Computed values

[LAK on r2SCAN geometries] amorphous InGaZnO4, H atom (neighbours Zn at 1.68 Å (which has 3 O), In at 1.98 Å (6 O); nearest O at 2.41 and 2.74 Å) at an O vacancy holding one H (charge 0; as H on metal; the missing O was bonded to 2 In, 1 Ga and 1 Zn; nearest metals In at 1.9 Å, In at 2.1 Å, Zn at 2.2 Å, Ga at 3.3 Å and Ga at 3.4 Å) (remark: not checked against measurements; a learned potential made the glass; it may ionize in a larger cell; this form is never the stable one in HSE06): isotropic ¹H hyperfine coupling = 12.5 MHz, principal ¹H hyperfine value (smallest in size) = 11.9 MHz, principal ¹H hyperfine value (middle in size) = 12.0 MHz, principal ¹H hyperfine value (largest in size) = 13.7 MHz